Computed values

At the GW (G0W0@r2SCAN) level, ordered WSe1.5Te0.5 (P3m1, No. 156) shows a computed largest gap near EF of 1.010 eV and a computed HOMO-LUMO gap of 1.010 eV.
At the DSH level, cubic pyrochlore calcium pyroniobate shows a computed largest gap near EF of 3.758 eV and a computed HOMO-LUMO gap of 3.758 eV. As measured, Ca2Nb2O7 (phase not stated) has a band gap of 4.3 eV (powder).
At the r2SCAN+rVV10 level, a neutral Sr antisite on the Ca site (Sr_Ca) in SrCaMgPAs (Cmc2_1, No. 36) (60-atom cell) shows a computed largest gap near EF of 1.471 eV and a computed HOMO-LUMO gap of 1.471 eV.
According to PBE0, a Se atom occupying a C lattice site (Se_C) in CN (Pnnm, No. 58) (6.25% Se) has a computed largest gap near EF of 3.247 eV and a computed HOMO-LUMO gap of 3.247 eV.
At the LDA level, Hf substituting for V in V4Co5Sb5 (I-4) (1 in 8) shows a computed largest gap near EF of 0.550 eV and a computed HOMO-LUMO gap of 0.000 eV.
At the HISS level, Ni substituting for Cu (site 1 of 3) in Cu3Ga3Se2Te4 (C2) (1 in 6) shows a computed largest gap near EF of 1.690 eV, a computed HOMO-LUMO gap of 1.690 eV, a total spin moment ms of the cell of 1 μB and a largest on-site spin moment of 0.949 μB.
According to HSE06, a Bi atom occupying a Pb lattice site (Bi_Pb) in Sr2CaPbSe4 (P2/m, No. 10) (1 in 4) has a computed largest gap near EF of 2.383 eV and a computed HOMO-LUMO gap of 0.000 eV.
At the HSE06 level, Sc2In3Ga3N8 (Cm, No. 8) shows a computed largest gap near EF of 2.220 eV and a computed HOMO-LUMO gap of 2.220 eV.
According to HSE06, cesium strontium fluoride (CsSrF3) (R-3c, No. 167) has a computed largest gap near EF of 8.484 eV and a computed HOMO-LUMO gap of 8.484 eV.
At the HSE06 level, an Au atom occupying a Si lattice site (Au_Si) in magnesium orthosilicate (Mg2SiO4) (Cmc2_1, No. 36) (1 in 10) shows a computed largest gap near EF of 2.652 eV, a computed HOMO-LUMO gap of 2.152 eV, a total spin moment ms of the cell of 1 μB and a largest on-site spin moment of 0.414 μB. As measured, undoped Mg2SiO4 (forsterite, Pnma) has a band gap of 8.4 eV (single crystal).
At the rev-vdW-DF2 level, Ti2Ru3Sb2 (R3m, No. 160) shows a computed largest gap near EF of 0.374 eV and a computed HOMO-LUMO gap of 0.374 eV.
At the GW (G0W0@r2SCAN) level, In substituting for Ag in AgNCO (P21/m) (1 in 8) shows a computed largest gap near EF of 4.414 eV and a computed HOMO-LUMO gap of 4.414 eV.